Calculated properties

crystal & symmetry & case & method & remark & frequency of the lowest Γ-point optical mode (negative values denote imaginary frequencies) [1/cm] \\
\hline
löllingite-type ruthenium diarsenide & - & +1% (001) biaxial strain & PBE & - & 123.1 \\
ScGe2TaO6 & Fm-3m & - & MACE-MPA-0 (machine-learned potential) & - & -251.4 \\
Mo4CP2 & P-62m & - & SevenNet-l3i5 (machine-learned potential) & - & 22.03 \\
Li3LaBi2 & P-3m1 & -2% biaxial strain in the (0001) plane & r²SCAN+D3(BJ)-ATM & - & 66.56 \\
lead titanate (PbTiO3) & Pm-3m & at p = 20 GPa & PBE & - & -75.83 \\
O3-NaScO2 & - & - & PBEsol & - & 166.2 \\
Co4InBi & P-6m2 & - & MACE-MPA-0 (machine-learned potential) & - & -60.69 \\
AlTaN2O & C2/m & - & PBEsol & - & -70.57 \\
GaAlN2 & P3m1 & uniaxially strained by +1% along [1-100] & PET-OMat-S+D3(BJ) (machine-learned potential) & - & 181.6 \\
Cs2CuAsF6 & P4/mmm & - & SevenNet-0 (machine-learned potential) & - & -448.4 \\
Nb2TiVO8 & C2/m & - & PET-OMat-S (machine-learned potential) & - & -88.24 \\
boron nitride (BN) & - & 2D form & PBE & - & 801.9 \\
GaAlBN3 & P3m1 & at p = 7.5 GPa & PBEsol & - & 134.9 \\
MoSSe & P63mc & +1.6% (0001) biaxial strain & GFN1-xTB (tight binding) & doubtful: it relaxed to a cell whose proportions differ from the given one's by over 8% & 15.54 \\
AgCuCl2 & P3m1 & +3.6% biaxial (0001) strain at constant perpendicular cell length & MACE-MPA-0+D3(BJ) (machine-learned potential) & - & 31.77 \\
MgInAlO4 & R3m & - & r2SCAN & - & 124.2 \\